Computed values

| formula | symmetry | case | method | remark | result |
|---|---|---|---|---|---|
| C1 Na1 O5 Pu1 | No. 194 | (11-20) in-plane biaxial strain of +1.2% | r2SCAN meta-GGA | - | magnetic moment 0.38 μB per atom |
| pyrochlore-type lanthanum zirconate | - | ε_biax = +2% in the (001) plane, all other strains zero | r2SCAN meta-GGA | - | orientationally averaged effective hole mass (harmonic average) 0.840 m0; E(ε) − E(0) 13.62 meV/atom; half-trace of the in-plane stress tensor (compression negative) 7.268 GPa |
| Li1 Ta8 | No. 139 | - | PET-OMAD-S (machine-learned potential) | - | C44 57.08 GPa; ν_H 0.383; longitudinal sound velocity v_l (polycrystalline) 3.752 km s⁻¹; transverse wave speed c_T in a polycrystalline solid 1.635 km s⁻¹; θ_D^el 213.2 K |
| Mg2 Pb1 Se2 Te1 | No. 71 | ε = +2.25% along [001], all other strain components zero | GLLB-SC | - | electron band mass 0.37 m0 |
| Ir1 Nb2 O8 Ru1 | No. 44 | (001) in-plane biaxial strain of +1% | TPSS | - | magnetic moment 0.08 μB per atom |
| Al1 Co1 Pt1 Ti1 | No. 216 | uniaxial strain ∥ [001]: +1.2% | DFT (PBEsol) | - | D_calc 10.04 g cm⁻³; mean distance to the closest neighbouring atom 2.604 Å; shortest Ti–neighbor distance in the first coordination shell 2.604 Å; distance from Ti to its farthest first-shell neighbor 2.604 Å; mean lateral strain ε_lat -0.672 % |
| Ni1 Ru3 Si5 W1 | No. 99 | - | OFR2 | doubtful: it includes the strain energy of another functional's geometry | ΔE_f -0.36 eV atom⁻¹ |
| N2 Te1 Zr2 | No. 164 | - | SCAN | doubtful: it includes the strain energy of another functional's geometry | relative energy vs. the P63/mmc polymorph 6.01 meV/atom |
| S3 Se1 Sn2 | No. 1 | - | HSE06+D3 | - | volume 24.6 Å³/atom |
| Cl1 Hg1 I3 In2 Pb1 | No. 2 | P1-ordered, unlike-pair fraction 47% | DFT (PBEsol) | - | orientationally averaged effective hole mass (harmonic average) 0.289 m0; relative energy taking the Cm atomic ordering with 42% unlike-species pairs as zero 13.37 meV/atom |
| Al5 As7 Ga3 P1 | No. 6 | uniaxial strain ∥ [001]: +1.6% | HLE17 | - | electron band mass 0.12 m0 |
| Be1 Cd5 S4 Te2 | No. 156 | - | PET-MAD-S 1.6 (machine-learned potential) | - | ΔE_f -0.72 eV atom⁻¹ |
| Ir4 Mg1 Sc1 | No. 216 | uniaxial strain ∥ [111]: -1% | DFT (PBEsol) | - | volume 16.2 Å³/atom |
| Cu2 Ga1 Mg1 | No. 119 | - | MACE-MPA-0 (machine-learned potential) | - | volume 14.4 Å³/atom |
| O5 Sn2 Zn1 | No. 15 | - | evGW0@PBEsol | - | computed band gap E_g 2.95 eV |
| Mg5 Ti1 Zr4 | No. 123 | (001) in-plane biaxial strain of -1% | r2SCAN meta-GGA | - | mean density of states in a window of roughly ±0.2 eV centred on E_F 0.598 states/eV per atom; E(ε) − E(0) 0.820 meV/atom; half-trace of the in-plane stress tensor (compression negative) -0.587 GPa |